Computed values

When Ge1 Ni2 Pt2 Si3 (Pm, #6) (biaxial ε$_∥$ = -2%, (010) plane) is calculated with GGA-PBE, the longest Si bond length in the first coordination shell is 2.729 angstrom and the ε$_{zz}$ (z normal to the (010) plane) is 2.355 %.
We ran GGA-PBEsol on RuNiGeSi (P21) (-1% uniaxial strain along [010]) and found that its longest Si bond length in the first coordination shell is 2.987 angstrom and its average transverse strain is 0.377 %.
We ran GGA-PBEsol on Ge1 Si2 (Imm2, #44) and found that its longest Si bond length in the first coordination shell is 2.400 angstrom.
When ordered Zr$_{0.5}$Ti$_{0.5}$Si (Pmn2$_1$, #31) is calculated with GGA-PBEsol, the longest Si bond length in the first coordination shell is 2.920 angstrom.
When Ge1 Hf2 Ni2 Si3 (Pm, #6) (uniaxial strain ε = -1% along [100]) is calculated with GGA-PBE, the longest Si bond length in the first coordination shell is 2.369 angstrom and the average transverse strain is 0.357 %.
When ZrTiGe2Si2 (F222) (+0.75% biaxial strain in the (001) plane) is calculated with GGA-PBE, the longest Si bond length in the first coordination shell is 2.970 angstrom and the ε$_{zz}$ (z normal to the (001) plane) is -0.219 %.
When ordered Si$_{0.5}$Ge$_{0.5}$ (Imm2, #44) (biaxial ε$_∥$ = -1%, (001) plane) is calculated with GGA-PBE, the longest Si bond length in the first coordination shell is 2.434 angstrom and the ε$_{zz}$ (z normal to the (001) plane) is 0.443 %.
We ran GGA-PBEsol on Ru5 Si3 (Pbam, #55) and found that its longest Si bond length in the first coordination shell is 3.073 angstrom.